| Compound | Space group | Case | Method | Remark | Result |
|---|---|---|---|---|---|
| rhodium metal (Rh) | Fm-3m, #225 | unsupported (110) film with a thickness of 0.94 nm, made, d = 7 ML, current parallel to [1-10], T = 300 K | DFT (r2SCAN) | not checked against measurements; magnetic here, unlike the bulk, perhaps spuriously; functionals differ widely on its moments; another spin state competes | width-normalised Sharvin conductance GSh/W 21.3 G₀/nm; Sharvin conductance per unit cross section GSh/A 1.76 ×10¹⁵ S/m²; ballistic conductance per unit area relative to bulk 0.759; ratio of electrical conductivity to that of the bulk for a common constant relaxation time 0.619; relative contribution of the majority spin channel to the total ballistic conductance 57 % |
| adsorbed Bi cluster of size n = 3 on W(110) | - | most stable cluster geometry obtained, surface reaction not included | r²SCAN+rVV10 | this method missed its lab check | binding energy per atom relative to isolated adatoms (positive = bound) -0.09 eV; detachment energy of one atom to an isolated adatom -0.15 eV; Eb = (E_slab + n E_atom − E_cluster/slab)/n 4.35 eV |
| methylated amorphous SiO2 with 2.8 Si-CH3/nm² and 1.4 OH/nm² (model of SiOCH) | - | reaction O-H* + Ge2H6 → O-GeH2(GeH3)* + H2, in-plane cell area 1.45 nm² | rev-vdW-DF2//r²SCAN+rVV10 | not checked against measurements; one patch of a glass that a learned potential made; the slab may have a lower form | reaction energy from the separated reactants to the adsorbed products -0.45 eV; reaction energy including product desorption, relative to the separated reactants -0.38 eV; energy cost of desorbing the volatile by-product 0.06 eV |
| clean Cu(111) | - | reaction [C4H9S]* + Ta(NMe2)5 → NMe2* + [C4H9S]Ta(NMe2)4 (Ta(NMe2)5 = pentakis(dimethylamido)tantalum) at a full inhibitor layer of butanethiol (bound by BuSH → C4H9S* + ½ H2; 6.1 per nm²), less one molecule per cell,, in-plane cell area 1.48 nm², pressure of the gas 10 Pa | transition-state theory on r²SCAN+rVV10 | not checked against measurements; a surface atom is drawn up, over an unknown barrier; an inhibitor lifts off the surface, over an unknown barrier; from a constrained structure, not a true saddle; includes a rearrangement of the surface; the top may be a constrained point on the way into the layer; with estimated vibrations | Arrhenius activation energy at 250 °C, relative to the adsorbed state 3.03 eV; log10 of the pre-exponential factor for the reaction from the adsorbed state in s⁻¹ at 250 °C 14.1; log10 of the first-order rate constant for reaction of the adsorbed species, in s⁻¹, at 250 °C -15.1; log10 of the reactive sticking probability at 250 °C -30.0 |
| amorphous Ga-Zn oxide (Ga:Zn = 2:1) | - | O atom (bonded to 1 Ga and 2 Zn at 1.79 to 1.89 Å), defect-free, quenched sample 1 | LAK on r²SCAN geometries | such values missed their lab check; a learned potential made the glass | C_Q(¹⁷O) 4.57 MHz |
| Ga-terminated GaAs(001) capped with HfO2 | - | O atom (bonded to 2 Hf at 1.90 to 1.98 Å with an angle of 146°; 2.2 Å into the amorphous HfO2 from the interface) in a stack | PBEsol ΔSCF on HSE06 geometries | atoms' shifts narrowly missed their lab check; one small model of the interface | O 1s XPS peak shift towards higher binding energy from the average position inside the amorphous HfO2 -0.39 eV; O 1s binding-energy shift in the initial-state approximation, referenced to the mean line inside the amorphous HfO2 layer -0.31 eV; core-hole screening contribution to the O 1s shift with respect to the average line in the interior of the amorphous HfO2 -0.08 eV |
| β-Si3N4(0001) (6.0 NH2/nm², 6.0 NH/nm²) | - | Ir atom (in C10H14IrO4; bonded to 4 O, and to 2 N of the surface) of the adsorbed product of the step N-H* + Ir(acac)3 → N-Ir(acac)2* + Hacac, at a coverage of 0.67/nm² | r²SCAN ΔSCF on r²SCAN+rVV10 geometries | its lab check passed, but had no case like this; its calibration, in a metal, may not carry over; the product may have lower forms; less sure for a transition metal in a compound | Ir 4f7/2 BE (vs. E_vac of the adsorbate-free surface, one-point calibration to experiment) 66.25 eV |
| an isolated pair of neutral B and Pd atoms | - | lowest electronic state found, spin-unrestricted | scalar-relativistic r²SCAN | - | difference between the numbers of majority- and minority-spin electrons at 0.125 Å 3; difference between the numbers of majority- and minority-spin electrons at 0.15 Å 3; difference between the numbers of majority- and minority-spin electrons at 0.2 Å 1; difference between the numbers of majority- and minority-spin electrons at 0.25 Å 1; difference between the numbers of majority- and minority-spin electrons at 0.3 Å 1; difference between the numbers of majority- and minority-spin electrons at 0.35 Å 1 |